DFT results

| Formula | Symmetry | Case | measured | Functional | Remark | Result |
|---|---|---|---|---|---|---|
| Au1 Se1 | C2/c, monoclinic | - | Au1 Se1 (α, C2/m): band gap = 0.6 eV (bulk) | hybrid DFT (HSE06) | - | theoretical VBM–CBM gap 0.00 eV |
| Hf2 Mg2 Sc1 | I4/mmm, tetragonal | at the lattice parameters of Mg<sub>2</sub>Hf<sub>2</sub>Ti | - | DFT (PBEsol) | - | theoretical VBM–CBM gap 0.00 eV |
| Nb1 Ta1 Zr1 | P3m1, trigonal | - | - | DFT (r2SCAN) | - | average volume per atom 19.5 Å3/atom |
| Ca1 Cu1 H6 Ti1 | F-43m, cubic | - | - | PET-OMat-S (machine-learned potential) | - | polycrystalline longitudinal elastic wave velocity v<sub>l</sub> 5.863 km s⁻¹; S-wave velocity of the polycrystalline material 3.031 km s⁻¹; θ<sub>D</sub> from elastic constants 454.6 K |
| C<sub>32</sub>H<sub>22</sub>Br<sub>2</sub>O<sub>2</sub> | P-1, triclinic | - | - | TASK | doubtful | hole conductivity effective mass (directional harmonic mean) 1.601 m₀ |
| Fe3 V1 | Pm-3m, cubic | - | - | DFT (PBEsol) | doubtful | magnetic moment per atom 0.67 μB per atom |
| Fe7 O12 Si2 | C2/c, monoclinic | - | - | DFT (LDA) | - | E<sub>f</sub> -1.81 eV atom⁻¹ |
| C1 Ge1 | R3m, rhombohedral | at the lattice parameters of SiC | - | hybrid DFT (HSE06) | - | theoretical VBM–CBM gap 2.94 eV |
| Ag2 Mg1 S4 Sn1 | Ama2, orthorhombic | - | - | PBE0 | - | theoretical lowest direct bandgap 2.128 eV |
| Ni9ZnIn2 | P4/mmm | - | - | DFT (PBEsol) | - | E<sub>f</sub> -0.08 eV atom⁻¹ |
| Br4 Cl2 In2 Pd1 | I4/mmm, tetragonal | - | - | DFT (r2SCAN) | - | average volume per atom 28.6 Å3/atom |
| C<sub>6</sub>H<sub>6</sub>N<sub>2</sub>O<sub>2</sub>Se | P-1, triclinic | - | - | r2SCAN+D3(BJ) | - | theoretical lowest direct bandgap 2.763 eV |
| Hg1 Se1 Te4 Zn4 | P1, triclinic | - | - | SCAN | - | theoretical lowest direct bandgap 0.937 eV |
| As1 Ni9 Os2 | P4/mmm, tetragonal | - | - | DFT (r2SCAN) | - | E<sub>f</sub> 0.13 eV atom⁻¹ |
| As1 Br1 H4 | P4/nmm, tetragonal | at the lattice parameters of PH<sub>4</sub>Br | - | HSE06+D3 | - | average nearest-neighbor distance 1.662 Å; mean As-site bond distance (CN = 4) 1.497 Å |
| Cd3 Pb1 S4 | Pm, monoclinic | - | - | DFT (r2SCAN) | - | theoretical VBM–CBM gap 1.36 eV |
| Sr2Cu2Al | R-3m | +2.4% biaxial strain in the (0001) plane | - | PET-OMat-S (machine-learned potential) | - | total energy per atom referenced to zero strain 10.41 meV atom⁻¹; ⟨σ<sub>∥</sub>⟩ (tension positive) 2.188 GPa |
| Ge3 Ni5 Pt3 Si5 | Cm, monoclinic | at a pressure of 9 GPa | - | DFT (LDA) | - | DOS within ~0.4 eV of E<sub>F</sub> 0.301 states/eV per atom |
| RuWO5 | C2/c | - | - | DFT (PBEsol) | - | density 5.826 g cm⁻³; average nearest-neighbor distance 1.847 Å; lattice parameter a 7.030 Å; lattice parameter b 8.618 Å; lattice constant c 7.366 Å; ∠(a, c) of the conventional cell 111.2 deg |
| Ge1 Hf1 Ru4 Zn2 | P4/mmm, tetragonal | - | - | MACE-MPA-0 (machine-learned potential) | without LO-TO splitting | maximum zone-center phonon frequency (no LO-TO splitting) 228 cm^-1 |
| GaAlAsSb | P2/m | - | - | DFT (PBEsol) | - | lowest Γ-point phonon frequency excluding acoustic modes (imaginary reported as negative) 27.53 cm^-1 |
| Cu2AuInTiSe4 | P-42m | - | - | hybrid DFT (HSE06) | - | theoretical VBM–CBM gap 1.94 eV |
| FeNb2S6 | Cm | +0.8% uniaxial strain along [010] | - | rVV10 | - | theoretical lowest direct bandgap 1.106 eV |
| Ni3 Pd1 V2 | P4/mmm, tetragonal | - | - | PET-OMat-S (machine-learned potential) | - | VRH shear modulus G 72.08 GPa; isotropic Young's modulus in the Voigt–Reuss–Hill (VRH) scheme 191.7 GPa; C<sub>11</sub> 330.1 GPa; C<sub>12</sub> 96.64 GPa; C<sub>13</sub> 137.6 GPa; C<sub>33</sub> 286.0 GPa |